DFT results

| Crystal | Case | Method | Remark | Energy of the transition state less that on the clean surface, both relative to the gas [eV] |
|---|---|---|---|---|
| reaction Ru(PhEt)(chd)* → Ru(cyclo[C(CHCH3)CHCHCHCHCH])(chd)* + H* on Ru(0001) precovered with 10.1 H per nm² | 1.59 nm² cell, PhEt: ethylbenzene, chd: 1,3-cyclohexadiene | RPBE//rev-vdW-DF2 | the search may have missed a lower arrangement of the layer | 0.46 |
| H transfer from adsorbed Mo(N(CH3)2)4 to the surface to form Mo(CH3NCH2)(N(CH3)2)3* + H* on Mo(110) already covered with 9.1 C atoms/nm² | lateral cell area: 1.75 nm² | r2SCAN+rVV10//rev-vdW-DF2 | the same calculation in rev-vdW-DF2 missed its lab check on clean surfaces' barriers; the layer has a lower arrangement that the search missed; the surface itself rearranges; counts from the reactant's rearranged layer; may include a further rebuilding of the surface; the clean surface's value is doubtful; the clean surface's cell may differ in width | -0.22 |